| compound | space group | method | remark | ΔH_mix relative to Cs2Na2OAt2 (I4/mmm) and Cs2K2OAt2 (I4/mmm) [meV per atom] |
|---|---|---|---|---|
| Cs2KNaOAt2 | Immm, orthorhombic | r2SCAN+rVV10 | doubtful: the cell and its end members may not have kept one structure | -1.307 |